Formula, Symmetry, System, Method, Average volume per atom [Å³/atom]
In3Ga2P2As3, Cm, -, DFT-r2SCAN, 25
ordered CsZnSb0.5P0.5, P-6m2, "P-6m2-type order, 0% pairs of dissimilar atoms", DFT-PBEsol, 32
TiVPtTe6, Cm, -, rev-vdW-DF2, 26
BaSnZrTiO6, P4mm, -0.75% biaxial strain in the (001) plane, MACE-MPA-0 (machine-learned potential), 15
Pd2GeO6, C2/m, -, r2SCAN+D3(BJ), 11
BaPb2Te3, P-3m1, (0001)-plane biaxial strain: +1%, AM05, 37
Ti6NbAl5, P2/m, at 16 GPa, PET-MAD-S 1.6 (machine-learned potential), 15
ilmenite-type CuVO3, R-3, +4.5% uniaxial strain along [0001], DFT-PBEsol, 10